Relaxed structures from a DFT study of Al on Ge's site next to N on O's site in GeO2 (P3121)

They can include metastable forms, forms that only their symmetry keeps from distorting, and reference structures, such as a clean host or a free molecule. Many lattices were held, and may come from another functional. Learned potentials proposed many of the starting structures, and made any amorphous part.

A supercell with the defect (1 Al, 41 Ge, 1 N and 83 O atoms, charge +1, net moment 1 μB), relaxed in HSE06:
126
Lattice="-2.4936 4.3191 -11.3491 12.4682 -4.3191 0 -9.9746 -8.6383 0" pbc="T T T"
Ge 1.358 -6.259 -11.306
Ge -3.723 -6.22 -11.291
Ge 1.365 2.345 -11.287
O -1.483 -0.439 -10.987
O -9.317 -4.76 -10.878
O 3.141 -0.414 -10.861
O 8.135 -0.086 -10.855
O -4.359 -4.672 -10.849
O 0.693 -4.73 -10.834
O -6.715 -0.319 -10.833
O -2.955 1.677 -10.576
O -1.287 -3.019 -9.989
O 3.711 -2.956 -9.954
O -6.318 -2.927 -9.997
O 1.304 -7.272 -9.897
O -3.865 -7.213 -9.866
O 1.281 1.37 -9.849
Ge -2.426 0.124 -9.665
Ge -10.131 -4.258 -9.418
Ge -0.262 -4.314 -9.431
Ge -5.267 -4.194 -9.439
Ge 4.764 -4.242 -9.448
Ge 2.275 0.009 -9.407
Ge 7.196 0.119 -9.436
O -3.672 -0.963 -9.109
O -1.264 -5.624 -8.902
O 3.743 -5.552 -8.934
O 1.226 -1.258 -8.854
O 6.266 -1.27 -8.942
O -1.171 3.101 -8.851
O -6.25 -5.474 -8.797
O -4.167 -3.629 -8.217
O -1.653 0.526 -8.18
O -1.762 -8.205 -8.052
O -9.058 -3.878 -8.113
O 0.732 -3.888 -8.071
O 5.753 -3.83 -8.073
O 3.361 0.424 -8.114
Ge -3.574 -2.078 -7.727
Ge 3.948 -6.633 -7.584
Ge -6.048 -6.671 -7.546
Ge -1.088 -6.695 -7.535
Ge 1.376 -2.372 -7.521
Ge 6.341 -2.286 -7.526
Ge -1.018 2.007 -7.518
O -1.945 -2.348 -7.171
O 0.562 -6.961 -7.058
O -4.393 -6.896 -7.073
O -6.863 -2.504 -7.112
O 3.014 -2.635 -7.017
O 7.984 -2.564 -6.999
O 0.576 1.61 -6.969
O -4.413 -1.51 -6.304
O 0.561 -10.372 -6.158
O 3.071 -6.076 -6.185
O 5.448 -1.657 -6.16
O -6.893 -6.195 -6.093
O -1.915 -6.042 -6.143
O 0.541 -1.775 -6.106
Ge -3.566 -6.297 -5.663
Ge 1.429 -6.333 -5.682
Ge 6.45 -6.192 -5.728
Ge -1.13 -1.964 -5.682
Ge 8.887 -1.927 -5.653
Ge -8.533 -6.426 -5.577
Ge 3.832 -2.012 -5.608
O 3.288 -9.186 -5.154
O -4.223 -4.762 -5.186
O 0.79 -4.807 -5.156
O -1.715 -9.04 -5.12
O 5.792 -4.695 -5.144
O 3.062 -0.581 -4.997
O -1.653 -0.443 -5
O -1.327 -3.143 -4.416
O -6.194 -2.998 -4.405
O -3.777 -7.378 -4.31
O 1.279 -7.428 -4.331
O 3.711 -3.106 -4.257
O -8.784 -7.443 -4.176
O 8.825 -2.943 -4.225
Ge -5.266 -4.359 -3.858
Ge -2.757 -8.675 -3.768
Ge 2.282 -8.741 -3.815
Ge -0.284 -4.412 -3.847
Ge 4.766 -4.395 -3.771
Ge 9.69 -4.356 -3.751
Ge 2.158 -0.129 -3.579
O 1.245 -10.042 -3.265
O -1.297 -5.71 -3.302
O 3.775 -5.746 -3.309
O -6.314 -5.634 -3.313
O 8.504 -5.54 -3.335
O 6.22 -1.375 -3.28
O 1.071 -1.266 -2.776
O -4.311 -3.929 -2.461
O 3.27 -8.36 -2.429
O -1.807 -8.268 -2.365
O 0.707 -4.038 -2.45
O 5.706 -3.96 -2.368
O -6.706 -8.254 -2.342
O 10.699 -3.975 -2.235
Ge -3.785 -2.356 -1.99
Ge 3.92 -6.821 -1.949
Ge -6.137 -6.669 -1.916
Ge -1.161 -6.728 -1.892
Ge 6.329 -2.413 -1.883
Ge 1.309 -10.938 -1.793
Ge 1.282 -2.622 -1.661
O -2.112 -2.319 -1.621
O 0.49 -6.996 -1.409
O 5.551 -7.003 -1.399
O -4.49 -6.829 -1.398
O 7.956 -2.642 -1.313
O 2.885 -11.362 -1.203
O 2.933 -2.776 -1.192
Al -1.423 -0.943 -0.888
O 3.074 -6.205 -0.564
O -7.022 -5.997 -0.571
O 7.928 -5.995 -0.571
O -4.518 -10.356 -0.54
O 0.393 -10.225 -0.519
O -1.983 -6.002 -0.536
N 0.059 -2.049 -0.293
Ge 1.43 -6.395 -0.083
Ge 6.308 -6.255 -0.012
Ge -3.639 -6.186 -0.022
